Computed values

crystal & space group & functional & ρ_calc [g/cm^3] & mean nearest-neighbour distance [angstrom] & a-axis length [angstrom] & unit cell dimension b [angstrom] & c-axis lattice parameter [angstrom] & conventional unit cell angle β [degrees] \\
\hline
monoclinic YCO & C2/m & PBEsol & 4.676 & 1.902 & 6.629 & 3.656 & 6.907 & 97.18 \\